First-principles data

Y2W4Ni3C3 [C2/c] by r2SCAN -> Y 4d orbital occupancy per atom 2.2, occupied Y 4d band center relative to the Fermi level -3.04 eV, W 5d orbital occupancy per atom 4.8, occupied W 5d band center relative to the Fermi level -3.59 eV, Ni 3d orbital occupancy per atom 8.7, occupied Ni 3d band center relative to the Fermi level -2.09 eV
TiPS [No. 71] by r2SCAN -> Ti 3d orbital occupancy per atom 2.8, occupied Ti 3d band center relative to the Fermi level -2.54 eV, P 3p orbital occupancy per atom 3.6, occupied P 3p band center relative to the Fermi level -3.55 eV, S 3p orbital occupancy per atom 4.5, occupied S 3p band center relative to the Fermi level -3.46 eV
Au₁₀Ag₂Ca [No. 69] by r2SCAN -> Ag 4d orbital occupancy per atom 9.8, occupied Ag 4d band center relative to the Fermi level -4.81 eV, Au 5d orbital occupancy per atom 9.8, occupied Au 5d band center relative to the Fermi level -4.18 eV
OsKRbCl₆ [No. 149] by r2SCAN+rVV10 -> Cl 3p orbital occupancy per atom 5.5, barycentre of the filled part of the Cl 3p band referenced to the valence band edge Ev -3.17 eV
Ga₂Pd₈Ni [No. 12] by r2SCAN -> Ni 3d orbital occupancy per atom 8.7, occupied Ni 3d band center relative to the Fermi level -1.68 eV, Pd 4d orbital occupancy per atom 9.3, occupied Pd 4d band center relative to the Fermi level -2.76 eV, Ga 4s orbital occupancy per atom 1.1, occupied Ga 4s band center relative to the Fermi level -7.20 eV
Al₂K₂O₃F₂ [No. 12] by r2SCAN -> K 3p orbital occupancy per atom 6.0, barycentre of the filled part of the K 3p band referenced to the valence band edge Ev -11.68 eV, Al 3p orbital occupancy per atom 0.7, barycentre of the filled part of the Al 3p band referenced to the valence band edge Ev -3.02 eV, O 2p orbital occupancy per atom 5.3, barycentre of the filled part of the O 2p band referenced to the valence band edge Ev -1.78 eV
Sc2VRu5B2 [P4/mbm] by r2SCAN -> Sc 3d orbital occupancy per atom 1.8, occupied Sc 3d band center relative to the Fermi level -2.17 eV, V 3d orbital occupancy per atom 3.7, occupied V 3d band center relative to the Fermi level -2.25 eV, Ru 4d orbital occupancy per atom 7.3, occupied Ru 4d band center relative to the Fermi level -2.53 eV
Cu₃NiLa₂As₄ [No. 115] by r2SCAN -> La 5d orbital occupancy per atom 2.2, La 4f orbital occupancy per atom 0.2, occupied La 4f band center relative to the Fermi level -1.89 eV, Ni 3d orbital occupancy per atom 8.9, occupied Ni 3d band center relative to the Fermi level -1.54 eV, Cu 3d orbital occupancy per atom 9.7
Rh₂Ni₃ [No. 139] by r2SCAN -> Ni 3d orbital occupancy per atom 8.7, occupied Ni 3d band center relative to the Fermi level -2.31 eV, Rh 4d orbital occupancy per atom 8.3, occupied Rh 4d band center relative to the Fermi level -3.10 eV
InIBr₂ [No. 2] by r2SCAN+rVV10 -> In 5s orbital occupancy per atom 1.0, barycentre of the filled part of the In 5s band referenced to the valence band edge Ev -5.63 eV, In 5p orbital occupancy per atom 1.5, I 5p orbital occupancy per atom 5.1, barycentre of the filled part of the I 5p band referenced to the valence band edge Ev -1.25 eV, Br 4p orbital occupancy per atom 5.3
AuAg₃Mg [No. 63] by r2SCAN -> Ag 4d orbital occupancy per atom 9.9, occupied Ag 4d band center relative to the Fermi level -4.97 eV, Au 5d orbital occupancy per atom 9.8, occupied Au 5d band center relative to the Fermi level -4.76 eV
MnCs₂Br₂Cl₄ [No. 139] by r2SCAN+U+rVV10 -> Cs 5p orbital occupancy per atom 6.0, barycentre of the filled part of the Cs 5p band referenced to the valence band edge Ev -6.16 eV, Mn 3d orbital occupancy per atom 5.1, barycentre of the filled part of the Mn 3d band referenced to the valence band edge Ev -4.01 eV, Br 4p orbital occupancy per atom 5.4, barycentre of the filled part of the Br 4p band referenced to the valence band edge Ev -1.17 eV
Ir₄Ru₄Fe [No. 139] by r2SCAN -> Fe 3d orbital occupancy per atom 6.5, occupied Fe 3d band center relative to the Fermi level -3.32 eV, Ru 4d orbital occupancy per atom 7.2, occupied Ru 4d band center relative to the Fermi level -3.30 eV, Ir 5d orbital occupancy per atom 7.8, occupied Ir 5d band center relative to the Fermi level -3.83 eV
YbPd [Pnma] by r2SCAN -> Yb 5d orbital occupancy per atom 1.6, occupied Yb 5d band center relative to the Fermi level -2.44 eV, Yb 4f orbital occupancy per atom 13.6, occupied Yb 4f band center relative to the Fermi level -0.63 eV, Pd 4d orbital occupancy per atom 9.3, occupied Pd 4d band center relative to the Fermi level -3.11 eV
ZnRh₅ [No. 65] by r2SCAN -> Rh 4d orbital occupancy per atom 8.2, occupied Rh 4d band center relative to the Fermi level -2.83 eV, Zn 3d orbital occupancy per atom 10, occupied Zn 3d band center relative to the Fermi level -7.05 eV
GaCo₈Fe₄Si₃ [No. 166] by r2SCAN -> Fe 3d orbital occupancy per atom 6.6, occupied Fe 3d band center relative to the Fermi level -3.80 eV, Co 3d orbital occupancy per atom 7.9, occupied Co 3d band center relative to the Fermi level -2.75 eV, Ga 4s orbital occupancy per atom 1.3, occupied Ga 4s band center relative to the Fermi level -8.17 eV
CoHf₄Si [No. 97] by r2SCAN -> Hf 5d orbital occupancy per atom 3.1, occupied Hf 5d band center relative to the Fermi level -1.79 eV, Co 3d orbital occupancy per atom 7.8, occupied Co 3d band center relative to the Fermi level -2.23 eV, Si 3p orbital occupancy per atom 3.1, occupied Si 3p band center relative to the Fermi level -3.25 eV
GaF3 [Fd-3m] by r2SCAN -> Ga 4s orbital occupancy per atom 0.4, barycentre of the filled part of the Ga 4s band referenced to the valence band edge Ev -5.12 eV, Ga 4p orbital occupancy per atom 0.6, barycentre of the filled part of the Ga 4p band referenced to the valence band edge Ev -2.84 eV, F 2p orbital occupancy per atom 5.6, barycentre of the filled part of the F 2p band referenced to the valence band edge Ev -1.34 eV
C₄H₆FN₃Zn [No. 122] by r2SCAN+rVV10 -> Zn 3d orbital occupancy per atom 10, barycentre of the filled part of the Zn 3d band referenced to the valence band edge Ev -3.89 eV, C 2p orbital occupancy per atom 2.7, barycentre of the filled part of the C 2p band referenced to the valence band edge Ev -4.52 eV, N 2p orbital occupancy per atom 3.6, barycentre of the filled part of the N 2p band referenced to the valence band edge Ev -3.91 eV
Ga₃Ru₄Fe [No. 139] by r2SCAN -> Ga 4p orbital occupancy per atom 2.1, occupied Ga 4p band center relative to the Fermi level -3.93 eV
ordered Cs₁.₅Na₀.₅CuCl₃ [No. 164] by r2SCAN+rVV10 -> Cs 5p orbital occupancy per atom 6.0, barycentre of the filled part of the Cs 5p band referenced to the valence band edge Ev -8.60 eV, Cu 3d orbital occupancy per atom 9.8, barycentre of the filled part of the Cu 3d band referenced to the valence band edge Ev -0.85 eV, Cl 3p orbital occupancy per atom 5.7, barycentre of the filled part of the Cl 3p band referenced to the valence band edge Ev -3.54 eV
Ga₃Cr₄Y₂N₃ [No. 15] by r2SCAN -> Y 4d orbital occupancy per atom 1.9, barycentre of the filled part of the Y 4d band referenced to the valence band edge Ev -3.08 eV, Cr 3d orbital occupancy per atom 4.7, barycentre of the filled part of the Cr 3d band referenced to the valence band edge Ev -2.28 eV, Ga 4s orbital occupancy per atom 1.0, barycentre of the filled part of the Ga 4s band referenced to the valence band edge Ev -7.07 eV
Rb2Sc2UTe6 [C2/m] by r2SCAN+rVV10 -> Rb 4p orbital occupancy per atom 6.0, barycentre of the filled part of the Rb 4p band referenced to the valence band edge Ev -11.64 eV, Sc 3d orbital occupancy per atom 1.6, U 6d orbital occupancy per atom 2.4, U 5f orbital occupancy per atom 2.9, barycentre of the filled part of the U 5f band referenced to the valence band edge Ev -0.69 eV
Zn₉Rh₂Sr [No. 141] by r2SCAN -> Rh 4d orbital occupancy per atom 8.9, occupied Rh 4d band center relative to the Fermi level -2.40 eV, Zn 3d orbital occupancy per atom 10, occupied Zn 3d band center relative to the Fermi level -7.52 eV